Computed values

HfCoAl5 (P4/mmm) was studied in PET-OMat-S (machine-learned potential) (remark: without LO-TO splitting), where its ω_max(Γ) equals 384 cm-1.
Sc4SnAsTe2 (P2/m) was studied in hybrid DFT (HSE06) (remark: without LO-TO splitting), where its ω_max(Γ) equals 248 cm-1.
Within SevenNet-0 (machine-learned potential), SrMg4Ge3 (P4/mmm) (remark: without LO-TO splitting) is found to have an ω_max(Γ) of 228 cm-1.
V12PbAs3 (Fm-3) was studied in PET-MAD-S 1.6 (machine-learned potential) (remark: without LO-TO splitting), where its ω_max(Γ) equals 298 cm-1.
Within MACE-MPA-0+D3(BJ) (machine-learned potential), Ca3ScNP2 (Immm) (remark: without LO-TO splitting) is found to have an ω_max(Γ) of 548 cm-1.
Within PET-OMAD-S (machine-learned potential), Sc5Bi4Se (I4/m) (remark: without LO-TO splitting) is found to have an ω_max(Γ) of 212 cm-1.
Within PET-MAD-S 1.6+D3(BJ) (machine-learned potential), C14H16N2O6 (P-1) (remark: without LO-TO splitting) is found to have an ω_max(Γ) of 3641 cm-1.
AlGaB4 (Immm) was studied in MACE-MPA-0 (machine-learned potential) (remark: without LO-TO splitting), where its ω_max(Γ) equals 717 cm-1.
Eu2H3I (P-3m1) was studied in DFT (PBEsol) (remark: without LO-TO splitting), where its ω_max(Γ) equals 999 cm-1.
Within DFT (PBEsol), Ca2CdO2I2 (C2/m) (remark: without LO-TO splitting) is found to have an ω_max(Γ) of 510 cm-1.
Within DFT (PBEsol), FrKNaSb (P-3m1) (remark: without LO-TO splitting) is found to have an ω_max(Γ) of 147 cm-1.
Hf2ZrVO8 (Pmm2) was studied in MACE-MPA-0 (machine-learned potential) (remark: without LO-TO splitting), where its ω_max(Γ) equals 935 cm-1.